Simulation summary

| compound | symmetry | functional | energy of mixing from Zr3GeO8 and Hf3GeO8 in the I-42m structure [meV/atom] |
|---|---|---|---|
| Hf2ZrGeO8 | I-4 | PET-OMAD-S (machine-learned potential) | 0.032 |